First-principles data

An Ag substitutional on Al (Ag_Al) in rhombohedral AlLaO3 was studied in r²SCAN with HSE06 band edges (remark: such peaks were too low in GaN), where its Eem (radiative e⁻ capture, initial charge 0) equals 1.68 eV.